bare Al(111) substrate, ordered monolayer of the carboxylic acid C7H5F9O2 (R-COOH → RCOO* + ½ H2, R = 1H,1H,2H,2H-perfluorohexyl), 3.63 molecules per nm², 1 per cell; r2SCAN+rVV10 on rev-vdW-DF2 geometries (remark: not checked against measurements; a thicker slab binds a little more weakly); reaction energy per molecule (from the uncoated surface and the gas, negative if favourable): -2.36 eV
polar orthorhombic (Pca21) HfO2 with La on 3.12% of the cation sites, Y on 3.12% of the cation sites and compensating vacancies on 1.56% of the O sites, stress-free, one quasi-random Hf30LaYO63 cell, uniform polarization reversal with the polar and spacer layers swapping roles; r2SCAN+rVV10 (remark: this method missed its lab check; another path to the same state is lower; real films switch at far lower fields); intrinsic coercive field from the path's steepest slope (forward): 17.3 MV/cm; intrinsic coercive field from the path's steepest slope (backward): 15.2 MV/cm
zinc-blende indium monophosphide (F-43m), (O_P + Sn_In) complex, charge 0, atom: In with 1 O at 2.17 Å and 3 P at 2.55 to 2.59 Å, 2.2 Å from the defect; DFT-r2SCAN; Bader charge of In (ground state): 1.01 e; change in the Bader charge of In (from the perfect crystal): 0.19 e
a-In-Ga-O (cation ratio In:Ga = 3:1), O atom (neighbours Ga at 1.93 Å (which has 5 O), In at 2.12 Å (6 O), In at 2.16 Å (6 O), In at 2.33 Å (5 O); 2.7 Å from the defect) at an O vacancy holding one H (charge +1; as H on metal; the missing O was bonded to 3 In and 1 Ga; nearest metals In at 2.1 Å, Ga at 2.2 Å, In at 2.2 Å, In at 2.5 Å and In at 3.4 Å); HSE06 on r2SCAN geometries (remark: such values missed their lab check; a learned potential made the glass); quadrupole coupling C_Q of ¹⁷O: 1.99 MHz; field-gradient asymmetry η: 0.20
O vacancy with added 2 F near the interface of SiO2 on the polar faces of 4H-SiC (model 3), 0.8 Å into the amorphous SiO2 from interface 1, the Si face, (0001), of 4H-SiC against SiO2; DFT-HSE06 (remark: one site in one model; not checked against measurements); passivation reaction energy (negative if exothermic) exchanging atoms with F2 molecules (Fermi level at mid-gap of 4H-SiC): -8.25 eV; passivation reaction energy (negative if exothermic) from 2 HF, releasing H2 (Fermi level at mid-gap of 4H-SiC): -2.44 eV
silanol-terminated SiO2 (α-cristobalite, (101) face) with 4.9 single ≡Si–OH sites per nm², surface O atom (bonded to Si, and to Sb of the adsorbate; 0.3 Å below the adsorbate-free surface's top heavy atom) beside the adsorbed product of the step O-Sb(NMe2)2* + H → O-Sb(NMe2)* + HNMe2 (earlier: Sb(NMe2)3 binds at O-H and loses NMe2 as HNMe2), coverage 0.61 per nm²; HSE06 ΔSCF on r2SCAN+rVV10 geometries (remark: its lab check passed, but had no case like this; the product may have lower forms; less sure, as electrons probably drifted into a level that the hole pulls down); core-level O 1s binding energy (from the vacuum level of the adsorbate-free surface, calibrated to one measured line): 536.72 eV; core-level O 1s binding-energy shift (relative to the substrate's own line): -1.23 eV
reaction of RuF5 with CH3OH to form Ru(CH3O)F4 and HF in the gas phase; CCSD(T)//ωB97X-D3(BJ) (remark: the same calculation in ωB97M-V missed its lab check on transition metals' reaction enthalpies); reaction enthalpy at 298 K: -86.7 kJ/mol
CH3CH(CH2)N adsorbed on the Co/Si termination of CoSi2(110); rev-vdW-DF2; shortest bond from adsorbate C to surface Si: 1.98 Å; shortest bond from adsorbate C to surface Co: 2.26 Å; shortest bond from adsorbate H to surface Co: 1.77 Å; shortest bond from adsorbate N to surface Si: 1.77 Å; C-H bond length within the adsorbate: 1.17 Å; longest C-C bond length within the adsorbate: 1.55 Å
O_i point defect near the interface of a-ZrO2 on a-Al2O3, 1.5 Å into the amorphous Al2O3 from interface 1, bonded to 1 Al + 3 Zr at charge +2, bonded to 3 Al + 1 Zr at charge -2; DFT-HSE06 (remark: one site in one model; the defect moves or rebonds away from this site; its depth differs with its charge); net spin moment (charge state +2): 0.00 μB; length of the O atom's shortest bond, to Al (charge state +2): 1.816 Å; intrinsic atomic orbital (IAO) charge of the O atom (charge state +2): -0.84 e
O-vacancy defect in an a-In-Ga-O film composition of In:Ga = 1:2 (atomic), 180-atom sample no. 7; HSE06 (relaxed in HSE06) + transition-state theory with r2SCAN prefactors (remark: a learned potential made the glass; not checked against measurements); log10 of the diffusivity's Arrhenius prefactor in cm²/s (charge +2, 100 to 400 °C): -0.9
thermal ALD of Mo on Mo(111) from Mo(PhEt)2, then O3, then H2, doses: 10 Pa for 2 s then 100 Pa for 10 s then 100 Pa for 10 s, with 5 s purges, PhEt: ethylbenzene; a mean-field microkinetic model on rev-vdW-DF2 (worse than guessing on published processes) (remark: this model missed its lab check; the precursor already loosens a ligand as it lands; the model has no sink for the precursor's carbon, so any that stays limits growth; saturation is unsure, as dense layers rebuild the surface; no growth of Mo, with solid MoO2 favoured; that may be false, as this functional puts deposition too far uphill; the lack of growth may be false, as a ligand can't leave in the model); net Mo growth per cycle (200 °C): 0.00 atoms/nm²
diamond-cubic Ge (Fd-3m), Ga on Ge's site next to In on Ge's site, net spin 1 μB at charge -1 and 0 μB at charge -2; DFT-r2SCAN (remark: a lower electronic state was found; the pair isn't bound at some charges; this method missed its lab check); transition level above valence band (-1/-2): 0.27 eV; transition level below conduction band (-1/-2): 0.17 eV